Simulation summary

monoclinic Au2GaLuBa2Te6 in C2/m, #12; DFT-r2SCAN (remark: doubtful: it includes the strain energy of another functional's geometry); ΔH<sub>f</sub>: -1.04 eV atom⁻¹